With r2SCAN+rVV10, against HSE06's band edges, we obtain for interstitial H in Cs2Au2TiTe4 (P42/mcm) a donor level below the CBM of 0.79 eV, an acceptor ionization energy of 0.58 eV, an ionisation energy of the defect's deepest level with respect to the closer band edge of 0.58 eV and an E_f(H_i⁺, E_F = E_VBM) of 1.48 eV. Calculations on a hydrogen interstitial in Al₄In₄SbAs₇ (#3) with r2SCAN+rVV10, against HSE06's band edges yield a donor level below the CBM of 0.64 eV, an acceptor ionization energy of 0.73 eV, an ionisation energy of the defect's deepest level with respect to the closer band edge of 0.64 eV and an E_f(H_i⁺, E_F = E_VBM) of 1.11 eV.